First-principles data

one adsorbed Zn atom on an Ir(100) substrate was studied in r2SCAN+rVV10, where its nearest-neighbour distance to Ir at the preferred adsorption site equals 2.55 Å, its vertical distance above the outermost atom of the clean surface, at the minimum-energy site equals 1.66 Å, its Bader charge at the preferred adsorption site equals 0.47 e and its abs(ms) of the adatom from Hirshfeld partitioning, lowest-energy adsorption site equals 0.00 μ_B.